Computed values

formula & space group & method & me* [mₑ] \\
\hline
AgBiO₂ & P6₃/mmc, No. 194 & DFT-r2SCAN & 0.47 \\
KCd₂AtO₆ & R3, No. 146 & DFT-r2SCAN & 0.39 \\
Cs2Ca2BiAs & P4mm & r2SCAN+rVV10 & 0.22 \\
Ba₄SnI₄ & C2/m, No. 12 & r2SCAN+rVV10 & 0.44 \\
Li₂PbUCl₈ & P-1, No. 2 & r2SCAN+U & 46.00 \\
TlN2F & Cm & r2SCAN+rVV10 & 0.62 \\
CsPaP2 & R-3m & r2SCAN+rVV10 & 6.30 \\
Na₃Nd(BO₃)₂ & P2₁/c, No. 14 & DFT-r2SCAN & 0.56 \\
C₁₆H₁₅Br₃S₂ & P-1, No. 2 & r2SCAN+rVV10 & 4.10 \\
SrMnF₄ & Cmcm, No. 63 & r2SCAN+U & 0.61 \\
Cs₃Ba₂UTe₆ & C2/m, No. 12 & r2SCAN+rVV10 & 4.00 \\
Sr₅TaN₅ & Pbcm, No. 57 & DFT-r2SCAN & 0.41 \\
Rb₃CePm₂S₆ & C2/m, No. 12 & r2SCAN+rVV10 & 0.68 \\
Sc₂PuI₆ & C2/m, No. 12 & r2SCAN+rVV10 & 5.50 \\
K₂MoBr₄Cl₂ & C2/m, No. 12 & r2SCAN+U+rVV10 & 4.80 \\
C14H20N2NaO2P & Cc & r2SCAN+rVV10 & 3.20 \\